Simulation summary

Within r2SCAN+rVV10, a lone Cu adatom on the Pb-alloyed Ta(110) surface, with Pb in 25% of top-layer sites (remark: the added element's arrangement is assumed) is found to have a distance to the nearest Ta atom (at the easiest hop's saddle) of 2.41 Å, a height above the clean surface's outermost atom (at the easiest hop's saddle) of 1.48 Å, a Bader charge (at the easiest hop's saddle) of -0.25 e and a magnitude of its Hirshfeld spin moment (at the easiest hop's saddle) of 0.00 μB.